{"compound": "PSbSe3", "space_group": "R3m, rhombohedral", "method": "r2SCAN+rVV10 with independent particles and HSE06's gap, where absorption reaches 1 per μm", "remark": "by direct transitions alone, 0.05 eV above the indirect gap", "photon energy at which absorption reaches 1 per μm [eV]": 0.76}
{"compound": "BaCu2S2", "space_group": "I4/mmm", "system": "gap: HSE06, wavelength: 589, thickness: 500", "method": "r2SCAN with independent particles and HSE06's gap, where absorption reaches 1 per μm", "photon energy at which absorption reaches 1 per μm [eV]": 1.45}
{"compound": "Na3NbS4", "space_group": "I-42m, tetragonal", "method": "r2SCAN with independent particles and HSE06's gap, where absorption reaches 1 per μm", "remark": "by direct transitions alone, 0.26 eV above the indirect gap", "photon energy at which absorption reaches 1 per μm [eV]": 3.64}
{"compound": "BMo2O12Sb3", "space_group": "P1, triclinic", "system": "gap: G0W0, wavelength: 589, thickness: 500", "method": "r2SCAN with independent particles and G0W0's gap, where absorption reaches 1 per μm", "remark": "by direct transitions alone, 0.16 eV above the indirect gap", "photon energy at which absorption reaches 1 per μm [eV]": 4.18}
{"compound": "Br2Pd2S", "space_group": "I41/amd, tetragonal", "method": "an independent-particle absorption spectrum (r2SCAN+rVV10, shifted to HSE06's gap)", "remark": "by direct transitions alone, 0.39 eV above the indirect gap", "photon energy at which absorption reaches 1 per μm [eV]": 2.35}
{"compound": "Ga3Si6Tc5Zn", "space_group": "P1, triclinic", "system": "gap: G0W0, wavelength: 589, thickness: 500", "method": "r2SCAN with independent particles and G0W0's gap, where absorption reaches 1 per μm", "photon energy at which absorption reaches 1 per μm [eV]": 0.73}
{"compound": "Al2N4Sr3", "space_group": "Pnna, orthorhombic", "method": "r2SCAN with independent particles and HSE06's gap, where absorption reaches 1 per μm", "remark": "by direct transitions alone, 0.56 eV above the indirect gap", "photon energy at which absorption reaches 1 per μm [eV]": 3.57}
{"compound": "InS3Sc", "space_group": "R-3, rhombohedral", "method": "r2SCAN+rVV10 with independent particles and r2SCAN+rVV10's gap, where absorption reaches 1 per μm", "remark": "by direct transitions alone, 0.29 eV above the indirect gap", "photon energy at which absorption reaches 1 per μm [eV]": 2.18}